1. a-Al0.61Mg0.23Sr0.16O0.56N0.5: r2SCAN (remark: a learned potential made the glass) static dielectric constant 11.1
2. a-(HfO2)0.54(ZrO2)0.35(BaO)0.11: r2SCAN (remark: a learned potential made the glass) static dielectric constant 18.5
3. a-(In2O3)0.274(SnO2)0.484(SiO2)0.242: r2SCAN (remark: a learned potential made the glass) static dielectric constant 12.7
4. a-(HfO2)0.51(BaO)0.312(TiO2)0.135(Al2O3)0.042: r2SCAN (remark: a learned potential made the glass) static dielectric constant 15.0
5. amorphous Si66Al17Y17 oxide: r2SCAN (remark: a learned potential made the glass) static dielectric constant 6.31
6. a-Al0.6Y0.26Si0.14O0.92N0.43: r2SCAN (remark: a learned potential made the glass) static dielectric constant 12.3
7. a-(In2O3)0.307(SnO2)0.405(SiO2)0.288: r2SCAN (remark: a learned potential made the glass) static dielectric constant 13.3
8. a-(Ta2O5)0.369(TiO2)0.298(Nb2O5)0.05(TeO2)0.284: r2SCAN (remark: a learned potential made the glass) static dielectric constant 22.2
9. a-Ge16As11Se73 (at.%): r2SCAN (remark: a learned potential made the glass) static dielectric constant 8.88
10. a-C33H28Si27N12 (mass density 2.450 g cm⁻³): r2SCAN (remark: a learned potential made the glass) static dielectric constant 8.14
11. amorphous Al61La39 oxide: r2SCAN (remark: a learned potential made the glass) static dielectric constant 13.4
12. a-Al2O3–Ga2O3–In2O3 (40 mol% Al2O3, 38 mol% Ga2O3, 22 mol% In2O3): r2SCAN (remark: a learned potential made the glass) static dielectric constant 11.4